DFT results

Compound  Symmetry  Case  Functional  Remark  Result
CH3CHI on acac-precovered Rh(111) (1.9 acac/nm²)  -  1.57 nm² cell, acac: acetylacetonate  RPBE//rev-vdW-DF2  the same calculation in rev-vdW-DF2 missed its lab check on clean surfaces  formation energy (gas-phase references: CH4, HI, H2) 2.29 eV
amorphous Ga-Zn oxide (Ga:Zn = 5:1)  -  O atom (bonded to 3 Ga; 2.79 Å from the defect) at an O vacancy holding two H (charge 0; as two H on metals; the missing O was bonded to 3 Ga; nearest metals Ga at 1.9 Å, Ga at 2.1 Å, Ga at 2.6 Å, Ga at 3.0 Å and Ga at 3.4 Å)  HSE06 on r2SCAN geometries  such values missed their lab check; a learned potential made the glass  ¹⁷O quadrupolar coupling constant C_Q 5.07 MHz
ordered InAs0.25P0.75  P-43m  interstitial lithium (Li_i), ordered alloy  HSE06 hybrid DFT  a lower state may be missing; this method missed its lab check  upper limit of the stable charge-state range 1 e; lowest value of q among the stable charge states 0.00 e
substitutional As on a Si site at the C54 TiSi2(001)/N-terminated TiN(111) coincidence interface  -  one solute atom in 1.38 nm², cells matched 7:19 at the surfaces, in-plane twist 4.2°, TiN strains -3.1% and -3.6%, abc setting ordered shortest to longest  RPBE  not checked against measurements; an idealized interface, with no sites tried inside the TiN  segregation energy at the most stable site, relative to a substitutional site in bulk TiSi2 (negative = favorable segregation) -0.24 eV
FE BaTiO3 (tetragonal, P4mm, (001) orientation) between the Rh-terminated faces of two RhAl(001) electrodes shorted together  -  17 cation layers, BaO-terminated, CsCl-type RhAl strained to match the film, abrupt interfaces, single domain  self-consistent HSE06 on r2SCAN+rVV10 geometries  not checked against measurements; the electrode is strained by up to 5.7%; a hybrid is unreliable in the metal  electric field across the film thickness (negative when opposing the polarisation) -0.2 MV/cm
single Ge adatom on the Ta(100) surface  -  -  transition-state theory on r2SCAN+rVV10  this method missed its lab check on barriers; the prefactor is assumed, and may be tenfold off  rate per path of the adatom exchange mechanism with a surface-layer atom at 25 °C 1e-30 s⁻¹; rate per path of the adatom exchange mechanism with a surface-layer atom at 100 °C 3.8e-22 s⁻¹; rate per path of the adatom exchange mechanism with a surface-layer atom at 250 °C 2.3e-12 s⁻¹; rate per path of the adatom exchange mechanism with a surface-layer atom at 400 °C 6e-07 s⁻¹
amorphous In-Ga-Zn oxide (In:Ga:Zn = 3:2:1)  -  O atom (bonded to 1 In, 1 Ga and 1 Zn; 3.46 Å from the defect) at interstitial H (charge -1; as H on metal; nearest metals Ga at 1.5 Å, In at 2.3 Å, Ga at 3.4 Å, Ga at 3.7 Å and Zn at 3.8 Å)  r2SCAN meta-GGA  not checked against measurements; a learned potential made the glass; usually not the lowest form at this charge; includes a lasting rearrangement of the glass; without the cell's charged background, about 0.2 eV higher per unit of positive charge; with the core hole its sign may differ  O 1s binding energy shift without final-state effects, relative to the O average in the defect-free film -0.31 eV; initial-state contribution to the O 1s binding energy shift, referenced to the same atom with no defect present -0.20 eV
rutile titanium(IV) oxide  P42/mnm  substitutional osmium on the titanium site (OsTi), charge +1, spin 3/2, about D2h symmetry, nucleus: Os with 6 O at 1.94 to 1.96 Å, part of the defect and with the most spin  HSE06 hybrid DFT  -  spin-up minus spin-down electron count in the atom's Voronoi cell 2.026 electrons; net s-electron spin within the atom's projector augmented-wave sphere 0.109 electrons; net p-electron spin within the atom's projector augmented-wave sphere 0.016 electrons; N_d↑ − N_d↓ in the atom's PAW sphere 2.057 electrons; f-orbital spin population in the atom's PAW sphere -0.021 electrons
3C-carborundum  -  vacant carbon site (VC), N↑ − N↓ equivalent to 1 μB at q = +1 and 0 μB at q = 0  DD-r2SCAN  a lower electronic state was found; such values missed their lab check  relaxation energy in charge state +1, from the equilibrium geometry of charge state 0 0.75 eV; dimensionless Huang–Rhys coupling constant S for the defect relaxing in charge state +1 from its charge 0 geometry 18; effective harmonic phonon energy of the q = +1 potential energy curve in the +1/0 configuration coordinate diagram 39 meV; relaxation energy in charge state 0, from the equilibrium geometry of charge state +1 0.65 eV; dimensionless Huang–Rhys coupling constant S for the defect relaxing in charge state 0 from its charge +1 geometry 15; effective harmonic phonon energy of the q = 0 potential energy curve in the +1/0 configuration coordinate diagram 40 meV
bond-breaking step Ir(CH2CHCH2)(CO)3* → Ir(CH2CHCH)(CO)3* + hydrogen adatom on iridium (111) with a preadsorbed CO density of 5.6 nm⁻²  -  periodic surface cell of 1.61 square nanometres  rev-vdW-DF2  this method missed its lab check on clean surfaces' barriers; a bond is so stretched that an adsorbate may be little more than its pieces; a ligand is bound by another atom than usual; an adsorbed state may be short-lived; the barrier may be far too high, as the path may not begin at the reactant's lowest pose  activation barrier relative to the adsorbed reactant 0.87 eV
InP (F-43m) at 6.25% B occupancy of the In site (1.2×10²¹ B atoms per cm³)  -  periodic doping, neutral charge state, lattice vectors held at pristine r2SCAN+rVV10 values, SOC off  TASK on r2SCAN geometries  not checked against measurements  number of free charge carriers in the host bands per impurity atom 0.00
layer of atomic F on the Si-terminated tetragonal WSi2(112) surface  -  4.8 F atoms per nm²  rev-vdW-DF2  this method missed its lab check on pure metals  mean adsorption energy per F atom, F taken from gaseous HF minus ½ H2, negative if exothermic -1.71 eV